We ran r2SCAN+rVV10 on Ge(100) slab with F surface coverage of 12.5 atoms per square nanometre, built from the bare p(2×2) surface with buckled dimers (1.28 nm² cell) (remark: a rebuilt layer, which a real surface needn't reach; from a provisional projection) and found that its mean ICOHP of the intact Ge–Ge back bonds before modification, for surface Ge bonded to 3 F of the added atoms is -4.96 eV and its back-bond strength as mean ICOHP after modification, intact Ge–Ge bonds of surface Ge bonded to 3 added F is -5.62 eV.